Ag2Cu3InSn2 in Pm, -1% uniaxial strain along [010] by DFT-PBE => cell volume per atom 18.7 Å3/atom